DFT results

When orthorhombic Ba2Sc2Ag2Te5Se (Amm2, No. 38) is calculated with PBEsol (remark: doubtful), the average ε∞ is 11.25 and the directionally averaged long-wavelength refractive index is 3.354.
We ran r2SCAN+D3(BJ) on LaYO2Se (I4mm) and found that its average ε∞ is 5.604, its directionally averaged long-wavelength refractive index is 2.367 and its birefringence (ne − no) is -0.188.
When triclinic Na2LiInBr2Cl4 (P1, No. 1) (uniaxial [100] strain of +0.8%) is calculated with r2SCAN+D3(BJ)-ATM, the average ε∞ is 2.724 and the directionally averaged long-wavelength refractive index is 1.650.
When trigonal Li2TiF6 (P-31m, No. 162) is calculated with r²SCAN, the average ε∞ is 2.461, the directionally averaged long-wavelength refractive index is 1.569 and the birefringence (ne − no) is 0.014.